DFT results

When Ni2SrS4 (#11) is calculated with r²SCAN shifted to the HSE06 gap, the calculated onset energy in excess of the band gap Eg is 0.12 eV, the optical absorption edge at 10 μm⁻¹ (direct transitions only) is 2.27 eV, the direct contribution to the absorption coefficient at 589 nm is 4.9 per μm and the η_max of an ideal 0.5 μm thick solar cell (direct transitions only) is 21.8 %.

We ran r²SCAN on Zr2Co2Ag (P4/mbm) and found that its magnetic moment per atom is 0.0 μB/atom.

When C5H6F6O2 (P1) is calculated with r²SCAN+rVV10 shifted to the HSE06 gap, the refractive index at 589 nm at 40° to the c axis is 1.45, the n (λ = 589 nm, E at 45° to b) is 1.48 and the a-axis refractive index at 589 nm is 1.49.

We ran r²SCAN on ZrNiAu (I4mm) and found that its bare conduction-electron plasma energy Ep is 4.32 eV, its smallest principal Drude plasma energy ħω_p is 3.84 eV, its lowest plasmon energy is 12.38 eV, its interband threshold energy Eib is 0.59 eV, its solar-weighted absorptance of an optically thick sample is 51 % and its VLT (10 nm film) is 20 %.

When YPt7Bi2P2 (I4/mmm) is calculated with r²SCAN, the energy width ΔE of the hyperbolic window is 0.00 eV and the mean imaginary part of the interband dielectric function from 800 to 2500 nm is 42.

We ran r²SCAN+rVV10 on Na3Dy3SnSe8 (R-3m) (remark: 4f levels left out) and found that its energy above hull (E_hull) is 34 meV/atom, its mass per unit volume is 5.51 g cm⁻³ and its formation energy per atom including spin-orbit coupling is -1.645 eV per atom.

We ran r²SCAN on Zr8Sn (I4/mmm) and found that its imaginary dielectric function ε2 (interband only) at 3 eV is 17 and its imaginary dielectric function ε2 (interband only) at 5 eV is 7.5.

We ran r²SCAN+rVV10 on LiHAt (#12) and found that its volume is 27 Å³ per atom.